DFT results

When the (001) Ir2Co surface [I4/mmm, #139] (film 10.9 angstroms in thickness) is calculated with DFT (PBEsol), the work function Φ is 5.62 eV.
We ran hybrid DFT (HSE06) on oxygen substituting for nitrogen (site 2 of 2) in zeta-Ti4N3 (1 out of 12) (remark: doubtful: the average over energy may be far from the value at the Fermi level itself, and can even change the other way) and found that its electronic DOS in a window of about ±0.4 eV centered on the Fermi energy is 0.331 states/eV per atom.
When titanium substituting for niobium in NbRuCu [I4mm, #107] (1 out of 9) is calculated with DFT (r2SCAN), the lattice parameter a is 3.238 Å, the cell length c is 8.269 Å, the average bond length at the dopant site (10 nearest neighbors) is 2.679 Å and the lattice volume change on a per-atom basis is -0.601 %.
When a neutral Zn vacancy (site 2 of 2) in Pt12AgZn3 [P4/mmm] (32-atom cell, from the pure elements) is calculated with DFT (PBEsol), the defect formation enthalpy ΔHf is 2.22 eV.